First-principles data

| formula | symmetry | observed | functional | result |
|---|---|---|---|---|
| hexagonal silver monoiodide | P63/mmc, hexagonal | AgI (zinc blende, F-43m): electronic permittivity = 4.72 | r2SCAN | electronic permittivity 6.72 |
| tetragonal Ta2Pt2GaAl | P-4m2, tetragonal | - | HSE06 | electronic permittivity 17.20; lowest optical vibration at Γ 121 cm⁻¹; highest vibration at Γ, with the longitudinal shift 324 cm⁻¹ |
| rhombohedral Na4CdAs2 | R-3m, rhombohedral | - | r2SCAN | electronic permittivity 5.85 |
| rhombohedral LiSnBr3 | R3c, rhombohedral | - | PBEsol | electronic permittivity 4.96; lowest optical vibration at Γ 49 cm⁻¹; highest vibration at Γ, with the longitudinal shift 262 cm⁻¹; mean frequency of the polar vibrations 71 cm⁻¹ |